Computed values

crystal, symmetry, functional, K0 [GPa]
Mg3InN, "Pm-3m, No. 221", DFT-r2SCAN, 77
YAu2ZnGa2, "P-3m1, No. 164", DFT-r2SCAN, 101